Calculated properties

Task: estimate the scalar-relativistic r²SCAN result for an isolated system of one neutral sulfur atom and one neutral niobium atom (putative electronic ground state).
Answer: energy of the highest occupied orbital at an internuclear distance of 0.2 Å -4.02 eV, energy of the highest occupied orbital at an internuclear distance of 0.25 Å -4.24 eV, energy of the highest occupied orbital at an internuclear distance of 0.3 Å -4.26 eV, energy of the highest occupied orbital at an internuclear distance of 0.35 Å -4.18 eV, energy of the highest occupied orbital at an internuclear distance of 0.4 Å -3.34 eV and energy of the highest occupied orbital at an internuclear distance of 0.45 Å -3.14 eV

Task: estimate the RPBE result for interstitial F at the Σ5 (310)[001] symmetric tilt grain boundary in CsCl-type RhAl (one solute atom per 0.84 nm²) (remark: not checked against measurements).
Answer: minimum segregation energy over all sites, referenced to an interstitial site in bulk RhAl (negative = attractive) -2.94 eV

Task: estimate the DFT-HSE06 result for the tetragonal (P42/nmc) phase of ZrO2 doped with In on 12.5% of cation sites, with 3.12% of the O sites vacant for charge compensation (relaxed lattice parameters and positions (zero stress), one Zr28In4O62 SQS, no configurational averaging) (remark: not checked against measurements).
Answer: calculated bandgap energy (counting any defect levels) 4.89 eV

Q: What does RPBE on r²SCAN+rVV10 geometries give for single K adatom on a free-standing pristine GaSe monolayer (remark: not checked against measurements)?
A: The barrier to cross the sheet from its landing position is 3.27 eV.

Task: estimate the DFT-PBEsol result for iridium (Fm-3m, No. 225) (shear plane (111), shear direction [-1-12], remaining stresses zero) (remark: not checked against measurements; in r2SCAN an instability sets in before the peak).
Answer: engineering shear strain γm corresponding to the stress maximum 19.3 %

Q: What does r²SCAN with semicore states give for a Ga atom (bonded to 5 O at 1.86 to 2.04 Å) in amorphous gallium-zinc oxide (2:1 Ga:Zn) (undefected host, quenched structure no. 1) (remark: such values missed their lab check; a learned potential made the glass)?
A: The ⁷¹Ga QCC (C_Q) is -12.2 MHz.

Task: estimate the DFT-PBEsol result for B_i diffusion in wurtzite zinc oxide (P6_3mc, No. 186) (path: the lowest for long-range travel within one plane, charge +3) (remark: not checked against measurements).
Answer: minimum eigenvalue of ΔPij = Pij(saddle) − ⟨Pij(ground state)⟩, averaged over orientations, P being the elastic dipole tensor (positive for expansion) -6.1 eV, intermediate principal component of the activation elastic dipole, saddle point minus orientation-averaged ground state (positive if it expands the crystal) -4.7 eV and highest principal value of the activation elastic dipole tensor (saddle point minus orientation-averaged ground state, positive for expansion) 0.4 eV

Task: estimate the r²SCAN+rVV10 result for the band of the symmetric N-H stretch of weakly hydrogen-bonded NH2 bonded to Al (2 modes per cell) at the reacting site before the step N-H* + SiMe3(NMe2) → N-SiMe3* + HNMe2 on (10-10) surface of AlN with one NH2 group bonded to each outermost aluminum and one hydrogen atom to each outermost nitrogen (in-plane cell area of 0.9 nm²).
Answer: average interatomic distance in the bonds that stretch 1.015 Å, Cartesian IFC between the bonded atoms in the bond direction 40.4 eV/Å² and hydrogen-bonding distance r(H···N) 2.23 Å

Task: estimate the r²SCAN ΔSCF result for a Zn atom (neighbours O at 1.90, 1.90, 2.04 and 2.13 Å; nearest metal Ga at 2.91 Å) in amorphous InGaZnO4 (cooled at 3 K/ps) (defect-free, quenched sample 5) (remark: not checked against measurements; a learned potential made the glass).
Answer: Zn 2p chemical shift in binding energy, referenced to the average of all Zn sites in the defect-free film 0.08 eV

Q: What does ωB97X-D3(BJ) give for the reactant complex for WCl5 + cyclo[OSiH2OSiH2] → W(OSiH2OSiH2Cl)Cl4 in the gas phase (doublet; second reactant: a molecular model of a siloxane ring of two Si; surface modeled: silica)?
A: The S_rel (298 K, 1 bar, separated reactants as zero) is -152.5 J/(mol K), the Hirshfeld charge of the first reactant fragment is -0.14 e and the summed atomic spin populations Σρ_spin of the reactant 1 fragment is 0.98.

Task: estimate the DFT-PBEsol result for H randomly substituted for N in tantalum nitride (Fm-3m, No. 225) (c = 2.9/100 per lattice site, or 6% relative to N sites only) (remark: the perfect host distorts too).
Answer: density of states at the Fermi level 0.31 states/(eV atom)

Q: What does B2GP-PLYP-D3(BJ)//ωB97X-D3(BJ) give for the gas-phase ion-pair formation e⁻ + SnMeCl2 → SnMeCl⁺ + Cl⁻ + e⁻ (remark: not checked against measurements)?
A: The thermochemical reaction threshold ΔE(0 K) is 7.45 eV.

Task: estimate the r²SCAN+rVV10 result for an unsupported 10-cation-layer slab model of the rutile (P42/mnm) TiO2 (001) surface (equilibrium in-plane lattice, per-area values based on the as-cut area, adsorbate-free) (remark: not checked against measurements; the k-mesh can miss a band edge).
Answer: average bulk-based EA of the two surfaces 3.77 eV

Q: What does ωB97M-V//ωB97X-D3(BJ) give for the SiH3⁻ + SiH3N fragmentation channel in DEA to gaseous NSi2H6 (parent molecule: disilylaminyl radical) (remark: not checked against measurements)?
A: The thermochemical reaction threshold ΔE(0 K) is 2.63 eV.

Task: estimate the optB88-vdW//rev-vdW-DF2 result for an adlayer of TiCp on Al-terminated γ-TiAl(110) (in-plane cell area 1.83 nm²) (remark: not checked against measurements).
Answer: average formation energy per adsorbate at a coverage of 2.7 nm⁻², relative to bulk Ti and gas-phase CH4 and H2 3.77 eV

Task: estimate the ωB97M-V//PBE0-D3(BJ) result for the gas-phase reaction Si(NEtMe)4 + H2S → Si(NEtMe)3(SH) + HNEtMe (remark: not checked against measurements).
Answer: enthalpy change of the reaction at 298 K 7.4 kJ/mol, free energy change ΔG for the reaction at 298 K, 1 bar -6 kJ/mol, free energy change ΔG for the reaction at 500 K, 1 bar -16 kJ/mol and free energy change ΔG for the reaction at 700 K, 1 bar -25 kJ/mol

Task: estimate the transition-state theory on RPBE//r²SCAN+rVV10 result for the reaction H* + H* → H2(g) (recombinative desorption) at two neighbouring top atoms (Ge-H and Ge-H) on H-covered Si(111) (1.15 nm² cell) (remark: r2SCAN+rVV10 missed its lab check on barriers).
Answer: log₁₀ of the first-order rate constant for barrier crossing at 400 °C, in s⁻¹ 1.9, log₁₀ of the first-order rate constant for barrier crossing at 600 °C, in s⁻¹ 4.7, log₁₀ of the first-order rate constant for barrier crossing at 800 °C, in s⁻¹ 6.4 and log₁₀ of the first-order rate constant for barrier crossing at 1000 °C, in s⁻¹ 7.7

Task: estimate the PBE0-D3(BJ)//ωB97X-D3(BJ) result for the gas-phase dissociative ionization e⁻ + InH2(SMe) → InH2⁺ + SMe + 2 e⁻ (remark: not checked against measurements).
Answer: thermochemical reaction threshold ΔE(0 K) 9.75 eV

Task: estimate the HSE06-D3//r²SCAN+rVV10 result for SiH3(NMe2) adsorbed on bare bixbyite Y2O3(111) (adsorbed without dissociation, 0.52/nm²) (remark: not checked against measurements).
Answer: adsorption energy (negative if bound) -2.00 eV

Q: What does r²SCAN-D4//ωB97X-D3(BJ) give for the reaction ReF4(g) + e⁻ → ReF3⁺(g) + F(g) + 2e⁻ (remark: not checked against measurements)?
A: The thermochemical reaction threshold ΔE(0 K) is 13.65 eV.

Q: What does DFT-HSE06 give for a stack of SiO2 on diamond(111) (IF2) (remark: one small model of the interface; this method missed its lab check)?
A: The valence band offset (VBM of diamond less that of amorphous SiO2) is 3.44 eV and the conduction band offset (CBM of amorphous SiO2 less that of diamond) is -1.27 eV.

Task: estimate the ωB97X-D3(BJ) result for the association complex formed by MoO2F2 and Al(CH3)3 in the gas phase before they exchange ligands to yield MoO2(CH3)F and Al(CH3)2F (2S+1 = 1).
Answer: Al–F distance (bond formed in the reaction) 3.50 Å and MBO(Al–F) for the bond formed during the reaction 0.00

Task: estimate the CCSD(T)//ωB97X-D3(BJ) result for the splitting of a free IrOCl4 molecule into neutral IrCl4 and O fragments (remark: not checked against measurements; some of this molecule's thresholds have a large triples correction).
Answer: bond strength (BDE, 0 K) 3.12 eV

Task: estimate the LAK result for B20 rhodium silicide (P2_13, No. 198) (remark: not checked against measurements).
Answer: ρ₀λ product (constant mean free path approximation) 77.5 ×10⁻¹⁶ Ω m²